At the HSE06 ΔSCF on r2SCAN+rVV10 geometries level, a surface O atom (bonded to 2 Hf, and to Al of the adsorbate; 1.0 Å below the adsorbate-free surface's top heavy atom) beside the adsorbed product of the step O-H* + AlEt3 → O-AlEt2* + C2H6 on amorphous HfO2 with 6.7 OH groups/nm² (areal coverage of 0.84 per square nanometer) (remark: its lab check passed, but had no case like this; one small patch, and a learned potential made the glass; the product may have lower forms) shows an O 1s core-level binding energy (CLBE, from the surface's pre-adsorption vacuum level, aligned to one measured peak) of 534.76 eV and an O 1s CLS relative to the substrate component of 0.41 eV.